vdW-DF2 predicts that B1 rubidium iodide has a TO(Γ) frequency of 76.7 cm^-1. Experiment gives it a zone-centre TO phonon of 75.01 cm⁻¹ (rock salt).
r2SCAN+rVV10 predicts that double perovskite cesium sodium iron chloride (Fm-3m, no. 225) (remark: the highest polar mode's) has a TO(Γ) frequency of 255 cm^-1.
AM05 gives rock-salt AgBr (Fm-3m) a TO(Γ) frequency of 77.4 cm^-1. In the lab, it shows a zone-centre TO phonon of 79.6 cm⁻¹ (rock-salt).
BLYP gives zinc-blende boron phosphide a TO(Γ) frequency of 775 cm^-1. In experiments on it, the zone-centre TO phonon is 799 cm⁻¹ (zincblende).
PBE+D3 predicts that zinc(II) oxide (remark: the highest polar mode's) has a TO(Γ) frequency of 382 cm^-1. In experiments on ZnO (P63mc), the zone-centre TO phonon is 380 cm⁻¹ (wurtzite, A1, bulk, Raman).
PBE+D3 predicts that delafossite CuGaO2 (R-3m) (remark: the highest polar mode's) has a TO(Γ) frequency of 607 cm^-1.
r²SCAN gives diamond cubic Si (Fd-3m) a TO(Γ) frequency of 519 cm^-1 and a LO phonon frequency at Γ of 519 cm^-1. Experimentally, it has a zone-centre TO phonon of 517 cm⁻¹ and a zone-centre LO phonon of 520 cm⁻¹ (diamond, degenerate with TO, Raman).
revTPSS predicts that zinc-blende aluminium phosphide (F-43m, no. 216) has a TO(Γ) frequency of 431 cm^-1. Measurements on it find a zone-centre TO phonon of 54.6 meV (300 K).